a-HfO₂ carrying 6.7 OH nm⁻², 6.7 nm⁻² of which were then replaced by Br, recoil ejection of HfBr2 from the surface, kick along the outward surface normal applied to HfBr₂ as a unit, 2 Hf-O and 1 Hf-Br surface bonds, Hf 2.07 Å beneath the topmost atom, 1.19 nm² supercell, T = 0 K
functional: r²SCAN
remark: a learned potential made the glass
average QTAIM charge of the O atoms directly bonded to it before the impulse: -1.31 e